DFT results

A (10-10) slab of wurtzite MgS (#186) (thickness t = 13.9 Å) was studied in WC, where its IP equals 6.40 eV.
Within PBE, Ge_Si in beta-Si₃N₄ (on 1 of 12 sublattice sites) is found to have a lattice parameter along the a axis of 7.706 Å, a unit-cell edge length c of 2.942 Å, an average distance from the impurity site to the 4 nearest atoms of 1.837 Å and a lattice volume change on a per-atom basis of 1.502 %.
Ba2Mg4Pb3Sb (P-4m2) was studied in vdW-DF-C09 (remark: doubtful: it includes the strain energy of another functional's geometry), where its enthalpy of formation equals -0.49 eV atom⁻¹.
Au substituting for Ge in a sheet of GeBiSbTe4 (1 in 4) was studied in PBEsol, where its lattice parameter along the a axis equals 4.210 Å, its height difference Δz between the highest and lowest atoms equals 11.00 Å, its average distance from the impurity site to the 3 nearest atoms equals 2.671 Å and its areal strain based on area per atom equals -0.351 %.